DFT results

Sr3Mn2WO9 (P-3m1)
functional: r²SCAN+U
solar energy absorption of an opaque layer: 79 %
visible light transmission (VLT) through a 10 nm film: 70 %
hyperbolic bandwidth: 0.00 eV
⟨ε2^inter⟩ (800–2500 nm): 5.9

U₂SbN₂ (I4/mmm, #139)
functional: hybrid DFT (HSE06)
calculated bandgap: 0.00 eV

sodium palladium chloride NaPdCl₄ (P2₁/c, #14)
functional: r²SCAN+rVV10
hole effective mass along the b axis: 10 m₀
valence-band hole effective mass at an angle of 7° to c: 16 m₀

CuHg2AlTe4 (Pmn21)
functional: hybrid DFT (HSE06)
calculated smallest valence-to-conduction band separation at the same k-point: 1.01 eV
calculated fundamental gap including spin–orbit effects: 0.77 eV
calculated Eg^dir (with SOC): 0.77 eV